{"compound": "InGaScAlO6", "space_group": "Cm", "system": "under an applied pressure of 2.5 GPa", "method": "PET-MAD-S 1.6 (machine-learned potential)", "mean atomic volume [Å³ per atom]": 11.6}